Simulation summary

- Ga3PAsSb (#115), P_As⁰, 24-atom supercell, referenced to the pure elements: r2SCAN meta-GGA E_f 0.0 eV
- SrMg5 (#191), H_i⁰, 72-atom simulation cell, Mg-rich chemical potentials: DFT (PBEsol) E_f -0.3 eV